Sc8CP3S3 [R-3m] by DFT (r2SCAN) → imaginary dielectric function ε2 (interband only) at 3 eV 8.4, imaginary dielectric function ε2 (interband only) at 5 eV 6.8